| Crystal | Space group | System | Method | Remark | Result |
|---|---|---|---|---|---|
| amorphous-phase Al₂O₃ | - | one He atom, bottleneck geometry for a single cell: centre to nearest atom of the empty glass 1.7 Å, ring composition 6 Al and 6 O, shortest guest–glass separation He···O 2.06 Å | r2SCAN+rVV10 | not checked against measurements; a learned potential made the glass | E_a for permeation (highest transition state on the easiest route through the glass vs. the free gas) 1.40 eV; bottleneck energy of the easiest diffusion path through the glass, relative to the most stable site 1.17 eV; zero-point energy correction to the permeation barrier 0.08 eV |
| Ru(0001), with a full layer of H in fcc hollows | - | N atom (bonded to H, C and N) of intact adsorbed 1,2,4-triazole, coverage 0.99 per nm² | r2SCAN ΔSCF on r2SCAN+rVV10 geometries | not checked against measurements | core-level N 1s binding-energy shift (relative to N bonded to H, C and N in gaseous triazole, after adding the adsorbate-free surface's work function) -1.32 eV; initial-state part of the N 1s shift (relative to N bonded to H, C and N in gaseous triazole, after adding the adsorbate-free surface's work function) 1.07 eV; final-state (screening) part of the N 1s shift (relative to N bonded to H, C and N in gaseous triazole, after adding the adsorbate-free surface's work function) -2.39 eV |
| α-cristobalite SiO2(101) with 4.9 single silanols per nm² | - | band of the C-C stretch of CH bonded to two C and Hf (mixed with the rock of CH3 bonded to N; skeletal bend at Hf bonded to five C, two N and O; the lower in wavenumber of 2 such; one mode per cell) at the reacting site before the step O-Hf(C5H5)(NMe2)2* → O-HfH(C5H5)(NMe2)* + MeN=CH2 (earlier: HfCp(NMe2)3 binds at O-H and loses NMe2 as HNMe2), 1.6 nm² cell | rev-vdW-DF2 | - | bond length averaged over the stretching bonds 1.421 Å |
| clean C54-TiSi₂(001) surface | - | reaction MoO2Cl2 → MoOCl2* + O* at a full inhibitor layer of pyridine (bound by pyridine → C5H4N* + H*; 3.8 per nm²), 1.57 nm² of surface per supercell | r2SCAN+rVV10 | not checked against measurements; the slab has a lower form | ΔE_rxn (separated reactants → adsorbed products) -2.28 eV |
| Al/Ta co-substituted Pca2₁ Hf₀.₅Zr₀.₅O₂ (Al on 6.25% of cation sites, Ta on 6.25% of cation sites) | - | fully relaxed, one Hf₁₄Zr₁₄Al₂Ta₂O₆₄ special quasirandom structure (SQS), single-domain, x_1 along the long axis and x_3 along P, with P referenced to fluorite | r2SCAN+rVV10 | not checked against measurements | piezoelectric tensor component d33 -2.3 pm/V; piezoelectric tensor component d31 -5.7 pm/V; piezoelectric tensor component d32 -2.1 pm/V; piezoelectric tensor component d15 -5.0 pm/V; piezoelectric tensor component d24 8.7 pm/V; d33,f (clamped film, along c) -4.35 pm/V |
| polar orthorhombic (Pca21) ZrO2 with Gd on 6.25% of the cation sites and compensating vacancies on 1.56% of the O sites | - | (111) film at -2% biaxial strain, one quasi-random Zr30Gd2O63 cell, lowest unconstrained path found for polarization reversal in 32 formula units | HSE06 on r2SCAN+rVV10 geometries | the polar phase is strongly distorted; 4f levels left out | computed bandgap (at the transition state) 5.31 eV |
| Co⁺ formation from Co(OAc)⁺ via OAc loss in the gas phase | - | - | ωB97M-V//ωB97X-D3(BJ) | not checked against measurements | 0 K dissociation energy 4.05 eV |
| polar orthorhombic (Pca21) ZrO2 with Y on 12.5% of the cation sites, Si on 6.25% of the cation sites and compensating vacancies on 3.12% of the O sites | - | stress-free, one quasi-random Zr26Y4Si2O62 cell | PBEsol | not checked against measurements | a-axis lattice parameter 5.237 Å; cell parameter b 5.084 Å; c-axis lattice constant 5.104 Å |
| bare a-InGaZnO₄ surface | - | Si atom (bonded to 2 H and 2 Cl) of intact adsorbed SiH2Cl2, adsorption density 0.86 nm⁻² | r2SCAN ΔSCF on r2SCAN+rVV10 geometries | not checked against measurements; one small patch, and a learned potential made the glass; at best metastable, as a reacted form is lower | Si 2p3/2 binding energy shift with respect to Si bound to 2 H and 2 Cl atoms in gaseous SiH₂Cl₂ 0.10 eV; Si 2p3/2 initial-state CLS (vs. Si bonded to 2 H and 2 Cl in gas-phase SiH₂Cl₂) 1.34 eV; electronic relaxation component of the Si 2p3/2 core-electron binding energy (CEBE) shift from Si coordinated by 2 H and 2 Cl in gas-phase SiH₂Cl₂ -1.24 eV |
| In2O3 (Ia-3) with Nb on 3.12% of the In sites (9.5×10²⁰ cm⁻³) | - | periodic array of neutral dopants, site beside 6 O, at the undoped r2SCAN lattice, site symmetry 2, no spin-orbit coupling | r²SCAN | not checked against measurements; another form is close in energy, and other methods may prefer it | spectral weight retained by the unfolded band at E_F 69 %; contribution of niobium orbitals to the band on the Fermi surface (FS) 15 %; projected weight of the undoped band on the atom to be replaced, at the Fermi surface 1.7 % |
| polar orthorhombic (Pca21) Hf0.5Zr0.5O2 with V on 6.25% of the cation sites and N on 3.12% of the anion sites | - | stress-free, one quasi-random Hf15Zr15V2O62N2 cell, single domain, axis 1 the long one and 3 along the polarization as counted from fluorite | HSE06 | not checked against measurements | elastic tensor component C44 87 GPa; elastic tensor component C55 69 GPa; elastic tensor component C66 112 GPa |
| tetragonal diplatinum silicide | #139 | randomly placed Si atoms on Pt sites, 6.1 defects per 100 lattice sites, i.e. 9% of the Pt sublattice | r2SCAN on PBEsol geometries | even the perfect host changes shape in PBEsol, so it may not keep this structure; many defects may have changed form on relaxing; a cell changed shape, which a film might not allow | density of states at the Fermi level 0.33 states/(eV atom) |
| amorphous phase of In-Ga-Zn-O with 2:1:1 cation stoichiometry | - | In atom (with a share of the trapped electrons; neighbours O at 2.08, 2.11, 2.21 and 2.27 Å; nearest metal In at 3.03 Å; 2.26 Å from the defect) at an O vacancy holding one H (charge -1; as H on metal; the missing O was bonded to 2 In and 1 Ga; nearest metals In at 1.9 Å, Ga at 2.1 Å, In at 2.3 Å, Zn at 2.7 Å and Zn at 3.2 Å) | r2SCAN ΔSCF | not checked against measurements; a learned potential made the glass; it may ionize in a larger cell; metals trap two of the electrons, and in HSE06 such forms are almost never as stable as charge +1; without the cell's charged background, about 0.2 eV higher per unit of positive charge | In 3d core-level binding energy shift relative to the In average in the defect-free film -0.61 eV |
| cubic rhodium | #225 | cleavage through a sheet of Mg on Rh sites in the (111) plane, 1 Mg per 4 primitive in-plane unit cells (planar density 4.0 × 10¹⁴ cm⁻²), electrically neutral cell, fracture plane between layers initially 2.19 Å apart | RPBE on rescaled r2SCAN geometries | the same calculation in r2SCAN missed its lab check; may be of another magnetic state | segregation energy per Mg atom from the bulk to the relaxed fracture surface (negative for an embrittler) -0.33 eV; change in relaxed work of separation ΔW_sep/W_sep,0 relative to the pure crystal -5.6 % |
| orthorhombic PdSn | - | DFT-r2SCAN optimised structure, b_0 < a_0 < c_0 | r2SCAN + Boltzmann transport with a constant mean free path | not checked against measurements | orbital contribution to the transverse MR ratio (3-axis avg., B·λ = 100 T·nm) 1.6 %; orbital contribution to the transverse MR ratio (3-axis avg., B·λ = 1000 T·nm) 34 %; orbital LMR at B × MFP = 100 T nm (mean of three axes) 0.53 %; orbital LMR at B × MFP = 1000 T nm (mean of three axes) 11 % |
| e + CoOCl₂ → Cl + CoOCl+ + 2e (dissociative ionization, gas phase) | - | - | CCSD(T)//ωB97X-D3(BJ) | not checked against measurements; some of this molecule's thresholds have a large triples correction; a ground state's spin is unsure; spin-contaminated | thermodynamic threshold energy at 0 K 12.79 eV |
| [RuO₄(OH)]− in water | - | distorted trigonal bipyramidal, singlet | ωB97M-V/SMD//B3LYP-D4 with no outer waters | - | min. WBI(Ru=O) 1.27; largest Ru=O Wiberg bond index 1.30; bond order between ruthenium and coordinated OH⁻ from Wiberg analysis 0.26 |
| Zr(NMe2)4 adsorbed on bare NiSi(010), in the setting Pnma, whose b is the shortest axis | - | not dissociated, surface concentration 0.44E14 cm-2 | vdW-DF2 | not checked against measurements; partly dissociated, with a bond stretched by over 18%; the thin slab distorts; the surface is metastable, as it has a lower form | adsorption energy E_ads (negative = exothermic) -1.98 eV |
| orthorhombic disilicon dinitride oxide | #36 | oxygen–silicon divacancy, charge 0, spin 1, about C1 symmetry, nucleus: Si with 1 O at 1.63 Å and 3 N at 1.69 to 1.74 Å, 1.69 Å from the atom with the most spin, the higher in isotropic coupling's size of 2 such | PBEsol on HSE06 geometries | the ground state is unsure | Voronoi atomic spin population ρ 0.009 electrons |
| bixbyite In2O3 | Ia-3 | Rh on In's site, in its lowest form at each charge | r²SCAN | the supercell may bias an open shell's anisotropy; not checked against measurements | lowest (most negative or least positive) strain derivative of the formation energy among defect orientations, (001) biaxial tension, charge state +1, Fermi level at the valence band maximum 57 meV/%; upper bound over defect orientations of the formation energy change per unit tensile biaxial strain in the (001) plane, charge +1, Fermi level at VBM 78 meV/%; minimum ∂E_form/∂ε over orientations, uniaxial tension along [110] with lateral relaxation, charge state +1, Fermi level at E_v 16 meV/%; upper limit over orientations of the formation energy vs. tensile strain slope, uniaxial stress along [110], charge +1, Fermi energy at the valence band edge 35 meV/% |
| the gas-phase dissociation InCl(OH)⁺ → In(OH) + Cl⁺ | - | - | ωB97M-V//ωB97X-D3(BJ) | not checked against measurements | 0 K dissociation energy 7.09 eV |
| wurtzite Al0.83Sc0.17N with Gd on 16.7% of the cation sites | - | stress-free, one quasi-random Al32Sc8Gd8N48 cell | r2SCAN+rVV10 | - | mean net Bader charge of Al 2.48 e; mean net Bader charge of Gd 1.85 e; mean net Bader charge of Sc 1.89 e; mean net Bader charge of N -2.28 e |
| surface-bound AlF₃ on aluminum-terminated Al₃Ta(110) | - | - | r2SCAN+rVV10//rev-vdW-DF2 | the same calculation in rev-vdW-DF2 missed its lab check | E_ads (negative if bound) -2.69 eV; formation energy w.r.t. Al(s) + HF(g) + H₂(g) -6.48 eV |
| Si(111), with one H on each top Si atom | - | etch step (*Si)GeHF2 + HF(g) + H2O(g) → *SiH + GeHF3(g) + H2O(g) (HF breaking the last Ge-Si back bond, with H2O as the proton's relay), 1.15 nm² cell | r2SCAN+rVV10 | not checked against measurements | combined adsorption energy E_ads of both molecules in the pre-reaction complex (negative if favourable) -0.99 eV; reaction energy from separated reactants to separated products -0.07 eV; ΔE (separated reactants → adsorbed products) -0.50 eV; total desorption energy of the two gaseous products 0.43 eV |
| H-adatom-decorated Ti_W in isolated 1L 2H-WSe₂ | - | - | rev-vdW-DF2 | the same atoms are lower as another defect; such values missed their lab check | (0/-) acceptor level above the valence band 0.52 eV; (0/-) acceptor level below the conduction band 1.08 eV; position of the 0/-1 defect transition level relative to E_vac -4.80 eV |
| amorphous hydrogenated carbon (a-C:H) containing 36 at.% hydrogen (C₉₆H₅₄ model) | - | one Cl2 molecule, most stable location in one simulation box, center-to-nearest-atom distance in undisturbed glass: 1.62 Å, shortest contact: Cl···H 2.01 Å | PBE0-D3(BJ) on r2SCAN+rVV10 geometries | not checked against measurements; the glass is a bond-switching model; for the intact gas, which may also react with the glass | binding energy of the dissolved species in the host (free gas as zero, negative if bound) 1.69 eV |
| gas-phase reaction Ir(CH2CHCHCH2)Cp → IrCp + CH2CHCHCH2 | - | - | CCSD(T)//PBE0-D3(BJ) | not checked against measurements | reaction enthalpy at 298 K 464.7 kJ mol⁻¹ |
| aqueous [In(C7H6N2)(OH)(H2O)4]²⁺ | - | octahedral, singlet, ligand bound by 1 ring N, protonated at ring N; ligand, in any protonation state: benzimidazole | ωB97M-V/SMD//B3LYP-D4 with no outer waters | - | WBI between In and the donor N atom in the ligand ring 0.43; bond order between indium and coordinated OH⁻ from Wiberg analysis 0.61; minimum indium–water Wiberg bond index 0.26; highest Wiberg bond index (WBI) between In and a coordinated water molecule 0.27 |
| gaseous SnCl3Br⁺ | - | doublet, cation of: bromotrichlorotin | ωB97X-D3(BJ) | - | maximum bond angle θ(Cl-Sn-Cl) 120 deg |
| amorphous phase of In-Ga-Zn-O with 1:4:1 cation stoichiometry | - | O atom (bonded to 1 In, 1 Ga and 2 Zn; 3.33 Å from the defect) at an O vacancy holding two H (charge 0; as two H on metals; the missing O was bonded to 3 Ga; nearest metals Ga at 1.8 Å, Ga at 2.0 Å, Ga at 2.4 Å, Ga at 2.8 Å and Zn at 3.2 Å) | HSE06 on r2SCAN geometries | such values missed their lab check; a learned potential made the glass | ¹⁷O quadrupolar coupling constant C_Q -3.07 MHz |
| gaseous AsOI2 | - | name: diiodooxoarsenic | ωB97M-V without VV10//ωB97X-D3(BJ) | - | dipole moment μ 2.47 D |
| fluorinated (1̄11) surface of monoclinic HfO₂ with 18.3 F atoms per nm² | - | surface O atom (bonded to 3 Hf; 4.7 Å below the adsorbate-free surface's top heavy atom; one of 3 alike) beside intact adsorbed SiMe3Cl, adsorption density 0.76 nm⁻² | r2SCAN on r2SCAN+rVV10 geometries | the surface is metastable, as it has a lower form; a bond of the surface opens | ground-state partial charge on O from Bader analysis -1.27 e; Bader charge of O with the core hole (hole charge included) -0.77 e; CLS_max − CLS_min for O 1s over like atoms (initial state) 0.33 eV |